Computed values

ZrCl4 on the Si(100)-(2×1):Br surface, one Br on every dimer atom, coverage 0.85 per nm², intact by r2SCAN+rVV10 -> d_min(Zr_ads···Br_surf), nonbonded 3.76 Å, maximum change in Zr–Cl bond length upon adsorption 0.011 Å